Computed values

## ZrWTc₂ (1 1 0) (Fm-3m)
r2SCAN results
specific surface energy: 2.77 J/m^2

## EuH (1 1 1) (Fm-3m)
r2SCAN results
specific surface energy: 0.65 J/m^2

## Cr3Au5 (Cmmm), (001) surface
r²SCAN+rVV10 results
specific surface energy: 1.66 J/m^2

## perovskite KTaO₃ (2 1 1)
r2SCAN results
specific surface energy: 1.07 J/m^2

## Cu₂SeBr (1 1 0) (I-42d)
r²SCAN+rVV10 results
specific surface energy: 0.44 J/m^2

## Zr₂GeN (10-10) (P6₃/mmc)
r2SCAN results
specific surface energy: 1.41 J/m^2

## Ta4VSi3 (I4/mcm), (100) surface
r2SCAN results
specific surface energy: 2.83 J/m^2

## La₂FeGaO₆ (1 1 -3) (P2₁/c)
r²SCAN+U results
remark: perhaps lowered by a distortion
specific surface energy: 1.16 J/m^2

## Li₂MgAl₅ (1 0 0) (I4/mmm)
r2SCAN results
specific surface energy: 0.85 J/m^2

## La₃Zn₁₁ (1 1 0) (Immm)
r²SCAN+rVV10 results
specific surface energy: 1.32 J/m^2

## L12 Co₃Pt (1 1 1)
r2SCAN results
specific surface energy: 2.06 J/m^2

## SrPdCd₄ (0 1 2) (Pmma)
r2SCAN results
specific surface energy: 0.76 J/m^2

## Sr2GaSnN (P21/m), (10-1) surface
r2SCAN results
specific surface energy: 0.73 J/m^2

## Nb2NiSe4 (P-3m1), (0001) surface
r²SCAN+rVV10 results
specific surface energy: 0.21 J/m^2

## MoNiP (1 1 0) (Pnma), spin polarization neglected
r2SCAN results
specific surface energy: 1.92 J/m^2

## FeNbSe₃ (11-22) (P-31c)
r²SCAN+rVV10 results
remark: perhaps lowered by a distortion
specific surface energy: 0.48 J/m^2

## CsGaP (0 1 2) (Immm)
r²SCAN+rVV10 results
specific surface energy: 0.38 J/m^2

## Ac₂InTe (1 1 0) (Fm-3m)
r2SCAN results
specific surface energy: 0.52 J/m^2

## HgZn₂S₃ (1 3 0) (Imm2)
r²SCAN+rVV10 results
specific surface energy: 0.69 J/m^2

## La₂WN₃ (1 0 0) (C2/m)
r2SCAN results
specific surface energy: 0.94 J/m^2

## Nb (Im-3m), (310) surface
r2SCAN results
specific surface energy: 2.42 J/m^2
experiment: Nb (Im-3m): mean surface energy = 2.21 J/m² (at melting point, in vacuum, zero creep)

## Mo₃Zn₂N (1 1 0) (P4₁32)
r2SCAN results
specific surface energy: 2.27 J/m^2

## CsSrH₃ (1 0 0) (Pm-3m)
r2SCAN results
specific surface energy: 0.30 J/m^2

## ScOsGe (10-11) (P-62m)
r2SCAN results
specific surface energy: 2.05 J/m^2

## YNiO₃ (1 2 1) (Pnma)
r2SCAN results
specific surface energy: 1.45 J/m^2

## Hf2ZrO (Cc), (010) surface
r2SCAN results
specific surface energy: 2.00 J/m^2

## ErPd₃S₄ (1 1 1) (Pm-3n)
RPBE results
remark: perhaps lowered by a distortion
specific surface energy: 0.49 J/m^2

## Y2Ge2O7 (P21/m), (011) surface
r2SCAN results
specific surface energy: 1.06 J/m^2

## SrBe2N2 (I4/mcm), (001) surface
r2SCAN results
remark: may be polar
specific surface energy: 1.88 J/m^2

## ScAuGe (20-23) (P6₃mc)
PBEsol results
specific surface energy: 1.42 J/m^2

## RhTe2 (Pa-3), (201) surface
r²SCAN+rVV10 results
specific surface energy: 0.79 J/m^2

## CaYIr4 (F-43m), (331) surface
r2SCAN results
specific surface energy: 2.03 J/m^2